First-principles data

When C16H20Co3N14O12 [P-1, triclinic] is calculated with r2SCAN+rVV10, the rigidity modulus is 11.7 GPa, the E-modulus is 30.1 GPa, the Poisson ratio (ν) is 0.29, the theoretical density is 2.05 g/cm^3, the bulk modulus B is 22.1 GPa and the Ranganathan–Ostoja-Starzewski anisotropy index is 1.6.